B₂NAs (P3̄m1), on the lattice of B2NP
functional: rVV10
remark: doubtful
nearest-neighbor distance averaged over all atoms: 1.702 Å
average As-site bond length (3 nearest neighbors): 2.130 Å

GeTi3O8 (Pmmm), on the lattice of GeSn3O8
functional: PBE
nearest-neighbor distance averaged over all atoms: 2.031 Å
average Ti-site bond length (6 nearest neighbors): 2.050 Å

SnMgN₂ (R3m), on the lattice of MgGeN2
functional: PBE
nearest-neighbor distance averaged over all atoms: 1.969 Å
average distance from the Sn site to its first coordination shell: 1.951 Å

cubic Laves phase Al₂Lu, +1.5% biaxial strain in the (001) plane, other dimensions held
functional: PBE
nearest-neighbor distance averaged over all atoms: 2.918 Å
minimum first-shell distance around Lu: 3.225 Å
longest Lu–neighbour distance in the first coordination sphere: 3.393 Å

Ti₂PbBaO₆ (Pmm2), on the lattice of BaPbZr2O6
functional: PBEsol
nearest-neighbor distance averaged over all atoms: 2.020 Å
average Ti-site bond length (6 nearest neighbors): 2.103 Å

GaAlIn₂O₆ (Cm), +4.5% biaxial strain in the (100) plane, other dimensions held
functional: PBEsol
nearest-neighbor distance averaged over all atoms: 1.954 Å
minimum first-shell distance around Ga: 1.898 Å
longest Ga–neighbour distance in the first coordination sphere: 1.923 Å

Sn₂Fe₃Mn₃ (P6̄m2), +1% biaxial strain in the (0001) plane, other dimensions held
functional: PBEsol
nearest-neighbor distance averaged over all atoms: 2.504 Å
minimum first-shell distance around Mn: 2.437 Å
longest Mn–neighbour distance in the first coordination sphere: 3.008 Å

InBNSb (R3m), +1.5% uniaxial strain along [11-20], other dimensions held
functional: PBEsol
nearest-neighbor distance averaged over all atoms: 1.889 Å
minimum first-shell distance around N: 1.514 Å
longest N–neighbour distance in the first coordination sphere: 1.514 Å

GeS, atomically thin sheet
functional: PBE
nearest-neighbor distance averaged over all atoms: 2.423 Å
thickness d from the bottommost to the topmost atom: 2.566 Å
a: 3.641 Å
average Ge-site bond length (3 nearest neighbors): 2.450 Å

Mg2Zn3O5 (Imm2), +2% uniaxial strain along [100], other dimensions held
functional: PBEsol
nearest-neighbor distance averaged over all atoms: 1.983 Å
minimum first-shell distance around O: 1.980 Å
longest O–neighbour distance in the first coordination sphere: 1.999 Å

Nb2O5 (Pmm2), +1.6% biaxial strain in the (010) plane, other dimensions held
functional: PBEsol
nearest-neighbor distance averaged over all atoms: 1.928 Å
minimum first-shell distance around O: 1.882 Å
longest O–neighbour distance in the first coordination sphere: 2.122 Å

CsCl-type RbCl, +1% biaxial strain in the (110) plane, other dimensions held
functional: PBEsol
nearest-neighbor distance averaged over all atoms: 3.378 Å
minimum first-shell distance around Rb: 3.378 Å
longest Rb–neighbour distance in the first coordination sphere: 3.400 Å